{"compound": "L12 Fe3Pt", "system": "point defect Zn_Pt, on 1 of 8 sublattice sites", "method": "PBEsol+DMFT", "long-time d-shell moment in the paramagnet (maximum over sites) [μ_B]": 2.270, "largest instantaneous d-electron local moment [μ_B]": 2.639}
{"compound": "ZrTiPt2Pd4", "space_group": "#123", "method": "PBEsol+DMFT", "long-time d-shell moment in the paramagnet (maximum over sites) [μ_B]": 0.226, "largest instantaneous d-electron local moment [μ_B]": 1.589, "m*/m_band": 1.198}
{"compound": "hexagonal gallium telluride", "system": "point defect Ni_Ga, on 1 of 16 sublattice sites", "method": "PBEsol+DMFT", "long-time d-shell moment in the paramagnet (maximum over sites) [μ_B]": 0.287, "largest instantaneous d-electron local moment [μ_B]": 0.976}
{"compound": "C1b MnRhSb", "system": "point defect In_Sb, on 1 of 8 sublattice sites", "method": "PBEsol+DMFT", "long-time d-shell moment in the paramagnet (maximum over sites) [μ_B]": 3.947, "largest instantaneous d-electron local moment [μ_B]": 4.047}
{"compound": "manganese monoboride (MnB)", "space_group": "#63", "system": "point defect C_B, 12.5% C doping", "method": "PBEsol+DMFT", "long-time d-shell moment in the paramagnet (maximum over sites) [μ_B]": 1.167, "largest instantaneous d-electron local moment [μ_B]": 2.191}
{"compound": "Mn5Si", "space_group": "#123", "method": "PBEsol+DMFT", "long-time d-shell moment in the paramagnet (maximum over sites) [μ_B]": 1.376, "largest instantaneous d-electron local moment [μ_B]": 2.348, "m*/m_band": 2.250}
{"compound": "Nb2CuCS2", "space_group": "P3m1", "method": "PBEsol+DMFT", "long-time d-shell moment in the paramagnet (maximum over sites) [μ_B]": 0.070, "largest instantaneous d-electron local moment [μ_B]": 1.675}
{"compound": "Nb3Si2", "space_group": "#127", "system": "point defect Fe_Nb (4-fold site), 8.33% Fe doping", "method": "PBEsol+DMFT", "long-time d-shell moment in the paramagnet (maximum over sites) [μ_B]": 1.903, "largest instantaneous d-electron local moment [μ_B]": 2.388}
{"compound": "CuIn4MnSe8", "space_group": "#160", "system": "neutral point defect Vac_In (6-fold site), 28-atom simulation cell", "method": "PBEsol+DMFT", "long-time d-shell moment in the paramagnet (maximum over sites) [μ_B]": 3.394, "largest instantaneous d-electron local moment [μ_B]": 3.599}
{"compound": "A15 V3Sb", "space_group": "#223", "method": "PBEsol+DMFT", "long-time d-shell moment in the paramagnet (maximum over sites) [μ_B]": 0.167, "largest instantaneous d-electron local moment [μ_B]": 1.909}
{"compound": "(11-20) CoNi2Zn surface", "space_group": "#166", "system": "3.8 Å thick film", "method": "PBEsol+DMFT", "long-time d-shell moment in the paramagnet (maximum over sites) [μ_B]": 1.533, "largest instantaneous d-electron local moment [μ_B]": 1.841, "m*/m_band": 3.678}
{"compound": "C14 Laves phase TaCo2", "system": "point defect Sc_Ta, on 1 of 12 sublattice sites", "method": "PBEsol+DMFT", "long-time d-shell moment in the paramagnet (maximum over sites) [μ_B]": 0.372, "largest instantaneous d-electron local moment [μ_B]": 1.516}